Simulation summary

compound; theory; remark; segregation energy from the same defect in bulk RuAl (negative if bound) [eV]
diffusion of the pair of substitutional Cu and a vacancy on Ru sites along the Σ9 (221)[1-10] symmetric tilt grain boundary in CsCl-type RuAl; r²SCAN; not checked against measurements; -0.76